Calculated properties

r²SCAN predicts that Cu3Ti2 [No. 63] has a longest Cu bond length in the first coordination shell of 2.835 angstrom.

r²SCAN gives HgCu2GeSe2Te2 [No. 38] (+2.4% uniaxial strain along [100]) a longest Cu bond length in the first coordination shell of 2.590 angstrom and a mean transverse normal strain of -0.795 %.

r²SCAN gives NbCuO3 [No. 12] (+0.5% uniaxial strain along [001]) a longest Cu bond length in the first coordination shell of 1.870 angstrom and a mean transverse normal strain of -0.053 %.

r²SCAN predicts that Al2Ni2PtCu [No. 38] (+1.6% uniaxial strain along [001]) has a longest Cu bond length in the first coordination shell of 2.675 angstrom and a mean transverse normal strain of -0.588 %.

r²SCAN gives AuCu5Co4Hf6 [No. 38] (at 4 GPa) a longest Cu bond length in the first coordination shell of 3.152 angstrom and a volumetric strain of -2.475 %.

HSE06 gives Bi2AuCuTe6 [No. 8] (+1.6% uniaxial strain along [001]) a longest Cu bond length in the first coordination shell of 2.630 angstrom and a mean transverse normal strain of -0.513 %.

r²SCAN gives CuLu3O6 [No. 2] (-3% uniaxial strain along [010]) a longest Cu bond length in the first coordination shell of 1.852 angstrom and a mean transverse normal strain of 0.920 %.

r²SCAN gives CuGe2As3 [No. 9] (at 1 GPa) a longest Cu bond length in the first coordination shell of 2.350 angstrom and a volumetric strain of -1.325 %.

r²SCAN predicts that Al2CoCu2Nb [No. 51] (-2% uniaxial strain along [010]) has a longest Cu bond length in the first coordination shell of 3.123 angstrom and a mean transverse normal strain of 0.833 %.

r²SCAN gives Co2Ni2Cu3 [Imm2] (-1.5% uniaxial strain along [001]) a longest Cu bond length in the first coordination shell of 2.531 angstrom and a mean transverse normal strain of 0.470 %.

r²SCAN predicts that copper molybdate-III (+2% biaxial strain in the (001) plane) has a longest Cu bond length in the first coordination shell of 2.007 angstrom and a strain perpendicular to the (001) plane of -1.775 %.

r²SCAN gives Cu5Ge [No. 12] (-2.4% biaxial strain in the (100) plane) a longest Cu bond length in the first coordination shell of 2.630 angstrom and a strain perpendicular to the (100) plane of 2.482 %.

r²SCAN predicts that Ba2CuO3 [Immm] (-1.2% uniaxial strain along [010]) has a longest Cu bond length in the first coordination shell of 2.033 angstrom and a mean transverse normal strain of 0.353 %.

r²SCAN+D3(BJ) predicts that CuBi [Pmma] (+1% biaxial strain in the (001) plane) has a longest Cu bond length in the first coordination shell of 3.208 angstrom and a strain perpendicular to the (001) plane of -0.729 %.

PBEsol predicts that Cu2PbS2Te [Imm2] (at 0.5 GPa) has a longest Cu bond length in the first coordination shell of 2.217 angstrom and a volumetric strain of -0.792 %.

r²SCAN gives Sr2CuF6 [Cmce] a longest Cu bond length in the first coordination shell of 1.893 angstrom.

HSE06 gives Cu2CdSiSe2Te2 [Fmm2] a longest Cu bond length in the first coordination shell of 2.579 angstrom.

r²SCAN gives CuRhCa3 [No. 11] (-0.8% biaxial strain in the (100) plane) a longest Cu bond length in the first coordination shell of 2.334 angstrom and a strain perpendicular to the (100) plane of 0.875 %.

r²SCAN predicts that BiSn3InCu3 [No. 25] (at 1.5 GPa) has a longest Cu bond length in the first coordination shell of 2.851 angstrom and a volumetric strain of -2.594 %.

r²SCAN gives Cu4Ti2HfSi4 [No. 44] (-0.5% biaxial strain in the (010) plane) a longest Cu bond length in the first coordination shell of 2.480 angstrom and a strain perpendicular to the (010) plane of 0.454 %.

r²SCAN predicts that Cu4P3S4 [No. 2] (-1.6% biaxial strain in the (001) plane) has a longest Cu bond length in the first coordination shell of 2.941 angstrom and a strain perpendicular to the (001) plane of 1.537 %.

r²SCAN predicts that SnCu2Te3 [No. 44] (+0.5% biaxial strain in the (010) plane) has a longest Cu bond length in the first coordination shell of 2.592 angstrom and a strain perpendicular to the (010) plane of -0.352 %.

r²SCAN predicts that CuPt [No. 5] (-3.6% biaxial strain in the (100) plane) has a longest Cu bond length in the first coordination shell of 2.763 angstrom and a strain perpendicular to the (100) plane of 3.336 %.

r²SCAN predicts that MnCuO2 [No. 2] has a longest Cu bond length in the first coordination shell of 1.832 angstrom.

r²SCAN gives Al4Cu2Rh [No. 65] a longest Cu bond length in the first coordination shell of 3.046 angstrom.

r²SCAN gives CuV3O8 [C2/m] (+1% biaxial strain in the (010) plane) a longest Cu bond length in the first coordination shell of 1.889 angstrom and a strain perpendicular to the (010) plane of -0.559 %.

r²SCAN predicts that güggenite (Cu2MgO3) (-0.5% uniaxial strain along [100]) has a longest Cu bond length in the first coordination shell of 2.011 angstrom and a mean transverse normal strain of 0.180 %.

r²SCAN gives AlCuAu2Te4 [No. 39] a longest Cu bond length in the first coordination shell of 2.563 angstrom.

r²SCAN gives CuZnGa2 [Cmcm] (-2% biaxial strain in the (010) plane) a longest Cu bond length in the first coordination shell of 2.661 angstrom and a strain perpendicular to the (010) plane of 1.439 %.

r²SCAN predicts that Sn6CuLa2 [No. 38] (+3% biaxial strain in the (001) plane) has a longest Cu bond length in the first coordination shell of 2.655 angstrom and a strain perpendicular to the (001) plane of -1.568 %.

r²SCAN predicts that Cu4Pd8Sc3Y [No. 71] (-1.5% uniaxial strain along [001]) has a longest Cu bond length in the first coordination shell of 2.901 angstrom and a mean transverse normal strain of 0.498 %.

r²SCAN predicts that Al7Cu4Co [No. 35] (at 16 GPa) has a longest Cu bond length in the first coordination shell of 2.509 angstrom and a volumetric strain of -9.784 %.